Compound & Space group & Case & Functional & Result \\
\hline
CoFe$_{3}$Ni$_{8}$ & Cmmm & +1.5% equibiaxial strain in (001), other strain components zero & GGA-PBEsol & ⟨d$_{NN}$⟩ 2.481 angstrom; distance from iron to the closest atom in its first coordination shell 2.475 angstrom; maximum first-shell Fe–neighbour separation r$_{max}$ 2.500 angstrom \\
CoCu$_{8}$ & I4/mmm & - & HSE06 hybrid DFT & total magnetic moment per atom 0.21 Bohr magnetons per atom \\